First-principles data

Within r2SCAN meta-GGA, TiP (Fm-3m) is found to have a volume per atom of 15 A^3/atom.